gas-phase silylation Hf(N(CH3)2)3Cp + SiH4 → Hf(N(CH3)2)2(SiH3)Cp + HN(CH3)2
functional: ωB97X-D3(BJ)
Hf-Si bond length in the first product (bond formed by the reaction): 2.72 Å
Hf-Si Mayer BO (bond formed, product 1): 0.91
net atomic charge of Hf in the first product by Hirshfeld partitioning: 0.52 e
d(H–N) of the new bond in the second product: 1.01 Å
Mayer bond order (MBO) of the newly formed H–N bond in the second product: 0.98